DFT results

Crystal & Symmetry & System & Method & Result \\
\hline
CaCu3Co4O12 & Im-3 & (100) surface, ending in CaCu3O4 over 2 O and, on the other side, ending in 2 O over 2 O and 4 Co & r2SCAN+U & mean surface energy 1.40 J/m²; mean tensile surface stress averaged over directions 0.2 N/m \\
BaBiO3 & Pm-3m & (210) surface, ending in BaO over BiO2 and, on the other side, ending in BiO2 over BaO & r2SCAN & mean surface energy 0.64 J/m²; mean tensile surface stress averaged over directions 1.2 N/m \\
(001)-oriented orthorhombic MnIr$_{3}$Al$_{4}$ surface & Pmmm, orthorhombic & outermost layer IrAl, subsurface MnAl and, on the other side, outermost layer IrAl, subsurface IrAl and MnAl & r2SCAN & mean surface energy 1.85 J/m²; mean tensile surface stress averaged over directions 4.5 N/m \\
Cu2MgSiSe4 & I-42m & (103) surface, ending in Cu over Se and, on the other side, ending in Se over Si & r2SCAN & mean surface energy 0.48 J/m²; empty surface states below conduction bottom 0.24 eV; mean tensile surface stress averaged over directions 0.3 N/m \\
(011)-oriented orthorhombic BaAu$_{2}$GeTe$_{4}$ surface & I222, orthorhombic & outermost layer Ba, subsurface Te and, on the other side, outermost layer Te, subsurface Au & r2SCAN+rVV10 & mean surface energy 0.52 J/m²; mean tensile surface stress averaged over directions 0.2 N/m \\
(101)-oriented tetragonal SrCaMo$_{2}$O$_{8}$ surface & I$\bar{4}$m2, tetragonal & outermost layer O, subsurface MoO and 2 O and, on the other side, outermost layer O, subsurface Mo, O and 2 O & r2SCAN & mean surface energy 0.63 J/m²; filled surface states above valence top 0.94 eV; mean tensile surface stress averaged over directions 0.3 N/m \\
(211)-oriented skutterudite BaRu$_{4}$Sb$_{12}$ surface & - & outermost layer Sb, subsurface Sb and BaRu$_{2}$ and, on the other side, outermost layer Sb, subsurface Sb and Sb & r2SCAN & mean surface energy 1.09 J/m²; mean tensile surface stress averaged over directions 0.4 N/m \\
(0001)-oriented hexagonal Nb$_{3}$VSe$_{6}$ surface & P6$_{3}$22, hexagonal & outermost layer V, subsurface 3 Se and, on the other side, outermost layer 3 Se, subsurface 3 Nb & r2SCAN & mean surface energy 0.89 J/m²; mean tensile surface stress averaged over directions 0.1 N/m \\
(110)-oriented tetragonal Ta$_{4}$Fe$_{4}$Si$_{7}$ surface & I4/mmm, tetragonal & outermost layer Si (out of 3 Si), subsurface 4 Fe and, on the other side, outermost layer 2 Si (out of 3 Si), subsurface 2 Si, Ta, 2 Fe, 2 Ta, Ta$_{2}$Si$_{4}$, 2 Ta, 2 Fe, Ta, 2 Si, 3 Si and 4 Fe & r2SCAN & mean surface energy 2.33 J/m²; mean tensile surface stress averaged over directions 1.8 N/m \\
(001)-oriented tetragonal Sr$_{2}$LaPt surface & P4/nmm, tetragonal & outermost layer Sr, subsurface Pt and, on the other side, outermost layer Sr, subsurface Sr, Sr and Pt & r2SCAN & mean surface energy 0.39 J/m²; mean tensile surface stress averaged over directions 0.2 N/m \\
(111)-oriented cubic Laves phase ZrFe$_{2}$ surface & - & outermost layer half a layer of Zr, subsurface Fe and, on the other side, outermost layer half a layer of Zr, subsurface 3 Fe & r2SCAN & mean surface energy 2.52 J/m²; mean tensile surface stress averaged over directions 2.1 N/m \\
LuCo2Ge2 & I4/mmm & (101) surface, ending in Lu over Co and, on the other side, ending in Co over Ge & r2SCAN & mean surface energy 1.88 J/m²; mean tensile surface stress averaged over directions 0.8 N/m \\
Mg2CdZnS4 & I-42m & (101) surface, ending in half a plane of Mg over S & r2SCAN & mean surface energy 0.83 J/m²; filled surface states above valence top 0.32 eV; mean tensile surface stress averaged over directions 0.5 N/m \\
(10$\bar{1}$1)-oriented rhombohedral HfZr$_{3}$Ru$_{4}$ surface & R$\bar{3}$m, rhombohedral & outermost layer Zr, subsurface Ru, Zr, Ru and Hf and, on the other side, outermost layer Ru, subsurface Zr, Ru and Hf & r2SCAN & mean surface energy 2.64 J/m²; mean tensile surface stress averaged over directions 2.0 N/m \\
Ba4SrSn5O15 & P4/mmm & (001) surface, ending in SnO2 over SrO and, on the other side, ending in BaO over SnO2, BaO, SnO2, BaO, SnO2 and BaO & r2SCAN & mean surface energy 1.19 J/m²; filled surface states above valence top 0.14 eV; empty surface states below conduction bottom 0.73 eV; mean tensile surface stress averaged over directions 2.1 N/m \\
Ca2Co6P5 & I4/mmm & (001) surface, ending in P over 2 Co and P and, on the other side, ending in Ca over P, 2 Co and P & r2SCAN & mean surface energy 1.06 J/m²; mean tensile surface stress averaged over directions 3.1 N/m \\